First-principles data

| Crystal | Space group | System | Method | Result | experiment |
|---|---|---|---|---|---|
| PaAs | Fm-3m | - | r²SCAN+rVV10 | ρ_calc 10.63 g/cm³; E_hull (compound itself excluded from the hull) -152 meV per atom; E_coh 6.15 eV atom⁻¹; electronic density of states at the Fermi level N(E_F) 0.80 per eV per atom | - |
| Ni32Si32F | Cm | nonmagnetic calculation | r2SCAN | ρ_calc 5.97 g/cm³; E_coh 5.06 eV atom⁻¹; electronic density of states at the Fermi level N(E_F) 0.269 per eV per atom | - |
| LaMg3Ag2 | P6/mmm | - | r²SCAN+rVV10 | ρ_calc 5.18 g/cm³; E_hull (compound itself excluded from the hull) 2 meV per atom; E_coh 2.88 eV atom⁻¹; electronic density of states at the Fermi level N(E_F) 0.67 per eV per atom | - |
| Ba7YW8O32 | C2 | - | B3LYP | ρ_calc 6.25 g/cm³; E_hull (compound itself excluded from the hull) 48 meV per atom | - |
| Hf35Ir | P-6m2 | nonmagnetic calculation | r2SCAN | ρ_calc 13.49 g/cm³; E_coh 6.39 eV atom⁻¹; electronic density of states at the Fermi level N(E_F) 0.752 per eV per atom | - |
| GdZn3 | Pnma | - | r2SCAN | ρ_calc 8.00 g/cm³; E_hull (compound itself excluded from the hull) -2 meV per atom; E_coh 2.47 eV atom⁻¹; electronic density of states at the Fermi level N(E_F) 0.51 per eV per atom | - |
| Ta7S12 | C2/m | - | r²SCAN+rVV10 | ρ_calc 7.79 g/cm³; E_hull (compound itself excluded from the hull) 17 meV per atom; E_coh 6.21 eV atom⁻¹; electronic density of states at the Fermi level N(E_F) 0.39 per eV per atom | - |
| NaCuHfSe3 | Pnma | - | r2SCAN | ρ_calc 6.24 g/cm³; E_hull (compound itself excluded from the hull) -20 meV per atom; E_coh 4.38 eV atom⁻¹ | - |
| AgSbSe3 | C2/m | - | r²SCANh | ρ_calc 5.65 g/cm³; E_hull (compound itself excluded from the hull) 76 meV per atom | - |
| V3S4 | C2/m | - | r2SCAN | ρ_calc 4.01 g/cm³; E_hull (compound itself excluded from the hull) -33 meV per atom; E_coh 4.99 eV atom⁻¹; electronic density of states at the Fermi level N(E_F) 0.07 per eV per atom | - |
| BaLa2ZnS5 | I4/mcm | - | r2SCAN | ρ_calc 4.85 g/cm³; E_hull (compound itself excluded from the hull) -9 meV per atom; E_coh 5.09 eV atom⁻¹ | - |
| Li2Ni3Si3O10 | C2/c | - | r²SCAN+U | ρ_calc 3.92 g/cm³; E_hull (compound itself excluded from the hull) 32 meV per atom | - |
| lanthanum calcium borate | C2 | - | r2SCAN | ρ_calc 3.66 g/cm³; E_hull (compound itself excluded from the hull) -12 meV per atom; E_coh 6.86 eV atom⁻¹ | density = 3.665 g/cm³ (single crystal, calculated from X-ray cell) |
| alpha-ThSi2-type lanthanum disilicide | - | - | PBEsol | ρ_calc 5.14 g/cm³; E_hull (compound itself excluded from the hull) -26 meV per atom; electronic density of states at the Fermi level N(E_F) 0.55 per eV per atom | density = 5.1 g/cm³ |
| ZnIn2SnP4 | I-42m | - | r2SCAN | ρ_calc 4.62 g/cm³; E_hull (compound itself excluded from the hull) 7 meV per atom; E_coh 3.20 eV atom⁻¹ | - |
| lithium zirconium nitride | P-3m1 | - | r2SCAN | ρ_calc 4.37 g/cm³; E_hull (compound itself excluded from the hull) -113 meV per atom; E_coh 4.99 eV atom⁻¹ | - |
| In8Al(AsF6)7F6 | R-3 | - | r2SCAN | ρ_calc 4.19 g/cm³; E_hull (compound itself excluded from the hull) 307 meV per atom; E_coh 3.63 eV atom⁻¹ | - |
| TaPt | P4/mmm | - | r2SCAN | ρ_calc 19.36 g/cm³; E_hull (compound itself excluded from the hull) -16 meV per atom; E_coh 7.51 eV atom⁻¹; electronic density of states at the Fermi level N(E_F) 0.50 per eV per atom | - |
| Ge3TeSe2 | P-3m1 | - | r²SCAN+rVV10 | ρ_calc 5.52 g/cm³; E_hull (compound itself excluded from the hull) 20 meV per atom; E_coh 3.51 eV atom⁻¹; electronic density of states at the Fermi level N(E_F) 0.08 per eV per atom | - |
| MoCoB | Pnma | - | PBEsol | ρ_calc 9.21 g/cm³; E_hull (compound itself excluded from the hull) -41 meV per atom; electronic density of states at the Fermi level N(E_F) 0.30 per eV per atom | - |
| CaCu32Hg15O64 | I-4 | - | r²SCAN+U | ρ_calc 8.18 g/cm³; E_hull (compound itself excluded from the hull) 58 meV per atom | - |
| Hf16Ti16C32N | Cm | no spin | r2SCAN | ρ_calc 9.11 g/cm³; E_coh 7.51 eV atom⁻¹; electronic density of states at the Fermi level N(E_F) 0.141 per eV per atom | - |
| cubic tantalum carbide | - | - | LDA | ρ_calc 14.91 g/cm³; E_hull (compound itself excluded from the hull) -24 meV per atom; electronic density of states at the Fermi level N(E_F) 0.31 per eV per atom | density = 14.65 g/cm³ (NaCl type, X-ray) |
| TbPt2Cu3 | P6/mmm | - | r2SCAN | ρ_calc 12.84 g/cm³; E_hull (compound itself excluded from the hull) 20 meV per atom; electronic density of states at the Fermi level N(E_F) 0.24 per eV per atom | - |
| TaRuPd2 | P4/mmm | - | r2SCAN | ρ_calc 13.80 g/cm³; E_hull (compound itself excluded from the hull) 57 meV per atom; E_coh 5.97 eV atom⁻¹; electronic density of states at the Fermi level N(E_F) 0.77 per eV per atom | - |
| cobalt distannide | I4/mcm | - | r²SCAN+rVV10 | ρ_calc 9.16 g/cm³; E_hull (compound itself excluded from the hull) 54 meV per atom; E_coh 3.92 eV atom⁻¹; electronic density of states at the Fermi level N(E_F) 0.29 per eV per atom | - |
| wurtzite-derived Zn3MoN4 | - | - | r2SCAN | ρ_calc 5.97 g/cm³; E_hull (compound itself excluded from the hull) -128 meV per atom; E_coh 4.01 eV atom⁻¹ | - |
| BiTeSe | C2/m | - | r²SCAN+rVV10 | ρ_calc 7.00 g/cm³; E_hull (compound itself excluded from the hull) 52 meV per atom; E_coh 2.86 eV atom⁻¹ | - |
| Sr2NiRh | R3m | - | r2SCAN | ρ_calc 4.55 g/cm³; E_hull (compound itself excluded from the hull) -34 meV per atom; E_coh 3.61 eV atom⁻¹; electronic density of states at the Fermi level N(E_F) 1.09 per eV per atom | - |
| FeNiSi | Pnma | - | r2SCAN | ρ_calc 6.94 g/cm³; E_hull (compound itself excluded from the hull) 31 meV per atom; E_coh 5.01 eV atom⁻¹; electronic density of states at the Fermi level N(E_F) 0.33 per eV per atom | - |
| Pt31AuS32 | Immm | - | r2SCAN | ρ_calc 10.05 g/cm³; E_hull (compound itself excluded from the hull) 8 meV per atom; E_coh 4.81 eV atom⁻¹; electronic density of states at the Fermi level N(E_F) 0.00 per eV per atom | - |
| copper diphosphide | P2_1/c | - | r2SCAN | ρ_calc 4.35 g/cm³; E_hull (compound itself excluded from the hull) -23 meV per atom; E_coh 3.72 eV atom⁻¹ | density = 4.2 g/cm³ |